{"compound": "reaction RuCp2* → Ru(Cp)* + (Cp)* on Ru(0001)", "method": "rev-vdW-DF2", "remark": "this method puts whole depositions too far uphill", "reaction energy (each species adsorbed separately) [eV]": -2.32}